First-principles data

According to HSE06, BaZn2Si (space group R-3m) has a compression modulus of 43 GPa.
At the PBEsol level, ordered Ti0.8Zr0.2 (space group I4/m) shows a compression modulus of 109 GPa.
At the PBEsol level, Al2PBi (space group Pmc2_1) shows a compression modulus of 61 GPa.
According to PBEsol, RbVOBr4 (space group C2) has a compression modulus of 8 GPa.